Calculated properties

According to DFT (PBEsol), tetragonal Gd$_{2}$CuO$_{4}$ [I4/mmm] (-1.5% uniaxial strain along [110]) has a maximum site-projected spin moment of 6.772 μ_B, a total energy per atom referenced to zero strain of 3.018 meV/atom and a σ$_{uniaxial}$ (tensile > 0) of -4.853 GPa.
According to PET-OMAD-S (machine-learned potential), trigonal SnSi$_{5}$ [P3m1] (-2.4% biaxial strain in the (0001) plane) has a total energy per atom referenced to zero strain of 12.55 meV/atom and a mean biaxial stress (tension positive) of -3.880 GPa.